Computed values

Task: estimate the r²SCAN+rVV10 result for the (100) face of antimonselite (Sb$_2$Se$_3$) (outermost layer Se, subsurface Sb).
Answer: surface relaxation Δz of the outer Se atoms (relative to the slab center, outward positive) 0.09 angstrom

Q: What does r2SCAN give for orthorhombic Sr$_2$RuO$_5$(001) surface (Pnma, no. 62) (outermost layer Sr, subsurface O)?
A: The surface relaxation Δz of the outer Sr atoms (relative to the slab center, outward positive) is -0.22 angstrom.

Q: What does r2SCAN give for the (001) face of monoclinic Bi$_2$O$_2$(SO$_4$) (C2/c, no. 15) (outermost layer Bi, subsurface O)?
A: The surface relaxation Δz of the outer Bi atoms (relative to the slab center, outward positive) is -0.27 angstrom.

Q: What does r2SCAN give for orthorhombic K$_3$LiP$_2$O$_7$(001) surface (C222$_1$, no. 20) (outermost layer a half layer of K, subsurface O)?
A: The surface relaxation Δz of the outer K atoms (relative to the slab center, outward positive) is -0.29 angstrom.

Q: What does r²SCAN+rVV10 give for the (20-1) surface of Ta2PdS6 (C2/m) (ending in S over 2 S)?
A: The surface relaxation Δz of the outer S atoms (relative to the slab center, outward positive) is 0.02 angstrom.

Task: estimate the r2SCAN result for eta-Cu$_2$In(21$\bar{3}$1) surface (P6$_3$/mmc, no. 194) (outermost layer a half layer of Cu, subsurface In).
Answer: surface relaxation Δz of the outer Cu atoms (relative to the slab center, outward positive) -0.34 angstrom

Task: estimate the r2SCAN result for monoclinic Y$_2$Si$_2$O$_7$(103) surface (P2$_1$/m, no. 11) (outermost layer SiO$_2$, subsurface Y$_2$O$_3$).
Answer: surface relaxation Δz of the outer O atoms (relative to the slab center, outward positive) -0.11 angstrom and surface relaxation Δz of the outer Si atoms (relative to the slab center, outward positive) -0.37 angstrom

Q: What does r2SCAN give for hexagonal Zr$_5$CuBi$_3$(11$\bar{2}$0) surface (P6$_3$/mcm, no. 193) (outermost layer Zr, subsurface 2 Bi)?
A: The surface relaxation Δz of the outer Zr atoms (relative to the slab center, outward positive) is -0.47 angstrom.

Task: estimate the r2SCAN result for tetragonal BaNi$_2$Ge$_2$(101) surface (I4/mmm, no. 139) (outermost layer Ge, subsurface Ni).
Answer: surface relaxation Δz of the outer Ge atoms (relative to the slab center, outward positive) -0.02 angstrom

Task: estimate the r2SCAN result for monoclinic ScV$_3$O$_9$(100) surface (C2/c, no. 15) (outermost layer a half layer of Sc, subsurface O).
Answer: surface relaxation Δz of the outer Sc atoms (relative to the slab center, outward positive) -1.39 angstrom

Task: estimate the r²SCAN+U result for rhombohedral CoSnO$_3$(11$\bar{2}$0) surface (R3c, no. 161) (outermost layer O, subsurface O and O).
Answer: surface relaxation Δz of the outer O atoms (relative to the slab center, outward positive) -0.02 angstrom

Q: What does r2SCAN give for the (010) surface of Na3AlH6 (P21/c) (ending in H over H)?
A: The surface relaxation Δz of the outer H atoms (relative to the slab center, outward positive) is -0.19 angstrom.